Computed values

Calculations on FeAl$_2$Si [P6$_3$/mmc] with SevenNet-l3i5 (machine-learned potential) yield a lowest optical phonon at the zone centre (negative if imaginary) of 119.9 cm⁻¹.

Calculations on Ca$_2$PdNiZn [Imm2] (at 10 gigapascals) with PBEsol yield a lowest optical phonon at the zone centre (negative if imaginary) of 109.5 cm⁻¹.

Calculations on BaSr$_5$SPo$_3$Te$_2$ [Cm] with PET-MAD-S 1.6 (machine-learned potential) yield a lowest optical phonon at the zone centre (negative if imaginary) of 37.90 cm⁻¹.

With rVV10, we obtain for RuNO$_2$F$_6$ [Cmmm] (at 4.5 gigapascals) (remark: doubtful: it relaxed to a cell whose proportions differ from the given one's by over 8%) a lowest optical phonon at the zone centre (negative if imaginary) of -44.70 cm⁻¹.

With PBEsol, we obtain for CSi3 [Fmm2] a lowest optical phonon at the zone centre (negative if imaginary) of 212.6 cm⁻¹.

With PBEsol, we obtain for Sc2AsO2 [I4/mmm] a lowest optical phonon at the zone centre (negative if imaginary) of 60.31 cm⁻¹.

With PBEsol, we obtain for Mg3AgZn2 [P4/mmm] a lowest optical phonon at the zone centre (negative if imaginary) of 85.78 cm⁻¹.

Calculations on MgLaCu$_2$P$_2$ [P$\bar{3}$m1] with r2SCAN yield a lowest optical phonon at the zone centre (negative if imaginary) of 101.3 cm⁻¹.

Calculations on Be2ZnCdS4 [Pc] with HSE06 yield a lowest optical phonon at the zone centre (negative if imaginary) of 69.02 cm⁻¹.

Calculations on Li3AsSe3S [Cm] (on the lattice of Li3SbSe3S) with PET-MAD-S 1.6 (machine-learned potential) yield a lowest optical phonon at the zone centre (negative if imaginary) of 64.05 cm⁻¹.

With PBEsol, we obtain for Ta2Co3Cu [R-3m] (+2.25% shear strain between [0001] and [1-100]) a lowest optical phonon at the zone centre (negative if imaginary) of -84.76 cm⁻¹.

With PBEsol, we obtain for L12 Ni$_3$Pd a lowest optical phonon at the zone centre (negative if imaginary) of 170.8 cm⁻¹.

With PBEsol, we obtain for Pb4S2SeTe [I-4m2] a lowest optical phonon at the zone centre (negative if imaginary) of -37.28 cm⁻¹.

With r2SCAN, we obtain for ε-Ti2N [P42/mnm] (+0.75% uniaxial strain along [110]) a lowest optical phonon at the zone centre (negative if imaginary) of 78.16 cm⁻¹.

Calculations on TiAgF$_6$ [P$\bar{1}$] ((001) in-plane biaxial strain of +1.5%, no out-of-plane cell relaxation) with HSE06 yield a lowest optical phonon at the zone centre (negative if imaginary) of 44.19 cm⁻¹.

With PBEsol, we obtain for Nb$_5$Pd [Cmmm] (ε$_{biax}$ = +2% in the (010) plane) a lowest optical phonon at the zone centre (negative if imaginary) of 102.0 cm⁻¹.